{"compound": "bare m-HfO2(001) surface", "system": "etch step SF6(g) → 2 F (each on 2 Hf) + SF4 (on 1 O), with the surface's O-Hf formed, and Hf-O parted (SF6 breaking its S-F bond), 1.06 nm² cell", "method": "r2SCAN+rVV10", "remark": "the surface is metastable, as it has a lower form", "F-S distance at the transition state (a bond that the reaction breaks) [Å]": 2.27, "lower bound on the transition state's imaginary frequency [cm-1]": 229}
{"compound": "pristine tetragonal SrTiO3(001) with SrO termination", "system": "etch step SF6(g) → 2 F (each on 2 Sr) + SF4 (on 1 Sr), where the SF4 is held only through its F, with no bond from its S to the surface (SF6 breaking its S-F bond), 1.21 nm² cell", "method": "r2SCAN+rVV10", "F-S distance at the transition state (a bond that the reaction breaks) [Å]": 1.88, "lower bound on the transition state's imaginary frequency [cm-1]": 219}